DFT results

formula & system & theory & remark & NQCC C_Q for Ga-71 [MHz] \\
\hline
InGaZnO$_{4}$ (amorphous) & Ga atom (bonded to 5 O at 1.86 to 2.11 Å), pristine, quenched model 6 & r²SCAN with semicore states & such values missed their lab check; a learned potential made the glass & 23.9 \\